| crystal | space group | theory | result |
|---|---|---|---|
| Hf2Fe3Sn | P63/mmc | DFT-r2SCAN | N_5d(E<sub>F</sub>) of Hf in states/(eV·Hf atom) 0.63; N_3d(E<sub>F</sub>) of Fe in states/(eV·Fe atom) 0.41; N_5s(E<sub>F</sub>) of Sn in states/(eV·Sn atom) 0.013; N_5p(E<sub>F</sub>) of Sn in states/(eV·Sn atom) 0.11 |
| scandium cobalt zinc boride (Sc₂Co₅ZnB₂) | P4/mbm, tetragonal | DFT-r2SCAN | N_3d(E<sub>F</sub>) of Sc in states/(eV·Sc atom) 0.29; N_3d(E<sub>F</sub>) of Co in states/(eV·Co atom) 0.36; N_3d(E<sub>F</sub>) of Zn in states/(eV·Zn atom) 0.018; N_2p(E<sub>F</sub>) of B in states/(eV·B atom) 0.087 |